| crystal | symmetry | system | functional | remark | result |
|---|---|---|---|---|---|
| Ga-Zn-O in the amorphous phase (Ga:Zn at. ratio 2:1) | - | O atom (bonded to 3 Ga; to 2 Ga and 1 Zn without the defect; 3.57 Å from the defect) at an O vacancy holding one H (charge +1; as H on metal; the missing O was bonded to 2 Ga and 1 Zn; nearest metals Ga at 1.7 Å, Zn at 3.0 Å, Ga at 3.0 Å, Ga at 3.2 Å and Ga at 3.5 Å) | DFT (r2SCAN) | not checked against measurements; a learned potential made the glass; includes a lasting rearrangement of the glass; without the cell's charged background, about 0.2 eV higher per unit of positive charge; with the core hole its sign may differ | initial-state O 1s binding energy relative to the average for oxygen in the defect-free film -0.04 eV; O 1s BE shift (initial state only, same atom, defective minus pristine) 0.27 eV |
| Ga-Zn-O in the amorphous phase (Ga:Zn at. ratio 1:5) | - | O atom (neighbours Zn at 1.89 Å (which has 2 O), Zn at 2.00 Å (4 O), Zn at 2.02 Å (4 O), Zn at 2.04 Å (4 O); 3.28 Å from the defect) at an O vacancy holding one H (charge 0; as H on metal; the missing O was bonded to 4 Zn; nearest metals Zn at 1.9 Å, Zn at 2.0 Å, Zn at 2.1 Å, Zn at 2.4 Å and Zn at 3.6 Å) | HSE06 on r²SCAN geometries | a learned potential made the glass; this form is never the stable one in HSE06 | Ns↑ − Ns↓ in the atom's PAW sphere 0.005 electrons; on-site p spin magnetisation within the PAW radius 0.042 electrons |
| freestanding (-111)-oriented monoclinic ZrO2 (P21/c) thin film with a thickness of 6 cation layers | - | gallium doping in the innermost layers, 2 Ga in place of Zr plus 1 O vacancy per 44 Å², bare surfaces | one-shot HSE06 on r²SCAN+rVV10 orbitals and geometries | not checked against measurements; the k-mesh can miss a band edge | higher of the two faces' vacuum levels minus the valence band edge energy 7.63 eV; depth of the valence band maximum below the lower of the two surface vacuum levels 7.53 eV; higher-vacuum-level-side electron affinity 2.55 eV; depth of the conduction band minimum below the lower of the two surface vacuum levels 2.45 eV; computed band gap Eg (counting any surface states) 5.08 eV |
| carbon in-diffusion at the N-terminated ε-TaN(10-11) surface | - | 1.2 × 10¹⁴ C atoms/cm², from the preferred adsorption site to the preferred site up to 2.15 Å below the surface | r²SCAN+rVV10 on rescaled rev-vdW-DF2 geometries | not checked against measurements | overall activation energy (no ZPE) 2.02 eV |
| CH3O on Cp-precovered Ru(10-15) (1.8 Cp/nm²) | - | 1.69 nm² surface supercell | optB88-vdW//rev-vdW-DF2 | the same calculation in rev-vdW-DF2 missed its lab check on clean surfaces; the clean surface's cell may differ in width | ΔE_ads relative to the clean surface (positive = weaker adsorption) 0.10 eV |
| monoclinic hafnia | - | (F_i + Ti_Hf) complex, charge -2, spin 1/2, about C1 symmetry, nucleus: Hf with 7 O at 2.04 to 2.25 Å, 3.47 Å from the atom with the most spin | r²SCAN on HSE06 geometries | - | atomic spin population (Voronoi partitioning) 0.004 electrons |
| Ru2Al3 | I4/mmm | vacancy-mediated migration of vanadium, occupying the Al lattice site, associated with a missing Al atom | PBEsol on r²SCAN geometries | not checked against measurements | Eb(solute–vacancy), with Eb > 0 for attraction 0.26 eV |
| diffusion of the pair of substitutional Cu and a vacancy on Al sites in bulk Al3Sc | - | - | RPBE | the same calculation in r2SCAN missed its lab check | activation energy for migration 1.01 eV |
| (SH + H)/Ge(100)-(2×1) with one pair on every dimer and all pairs oriented alike along the row | - | band of the bend of SH bonded to Ge (3 modes per cell) at the reacting site before the step S-H* + Hf(NMe2)4 → S-Hf(NMe2)3* + HNMe2, 1.3 nm² supercell | DFT (PBEsol) | not checked against measurements; rough, from few k-points | IR intensity per cell summed over both in-plane directions 430 km/mol |
| hydrogenated amorphous silicon-carbon alloy (a-SiC:H) with 42 at.% H (model composition Si40C44H60) | - | reaction Si-CH3 + H2S → Si-SH + CH4 of one molecule with one Si-CH3 bond, at one 1.89 Å Si–C bond chosen for a low-energy product, with the attacked Si bonded to 4 C and the leaving C bonded to 3 H and 1 Si at 104°, 109° and 122° to the bond | transition-state theory on r²SCAN+rVV10 | not checked against measurements; the glass is a bond-switching model; may be several orders of magnitude too high; the highest of 2 saddles; no tunnelling or back reaction | intrinsic rate constant at 25 °C with the molecule in place at the bond (log10 of the value in s⁻¹) -20.6; base-10 logarithm of the per-bond reaction rate in s⁻¹ under equilibrium with the gas phase (p = 1 bar, T = 25 °C) -28.2 |
| the gas-phase dissociative ionization e⁻ + NbF5(NCMe) → NbF4(NCMe) + F⁺ + 2 e⁻ | - | NCMe: acetonitrile | r²SCAN-D4//ωB97X-D3(BJ) | not checked against measurements | thermochemical threshold Eth(0 K) 23.03 eV |
| the aqueous equilibrium [Mn(C2H7O7P2)(H2O)4]⁺ ⇌ [Mn(C2H6O7P2)(H2O)4] + H⁺ | - | ligand, in any protonation state: 1-hydroxyethane-1,1-diphosphonate | r²SCAN-D4/SMD//B3LYP-D4 with no outer waters and a literature proton hydration energy | the same calculation in ωB97M-V/SMD missed its lab check; the method's mean absolute error on like measurements is 4.0 log units | negative base-10 logarithm of the acid dissociation constant at 25 °C -2.1 |